First-principles data

formula, symmetry, method, result
monoclinic La-Pt-Cu compound La3Pt4Cu2, "C2/m, #12", r2SCAN meta-GGA, V/N 21.9 Å³ per atom
tetragonal RbCaH2F, "P4/mmm, #123", r2SCAN meta-GGA, ΔEf -1.57 eV/atom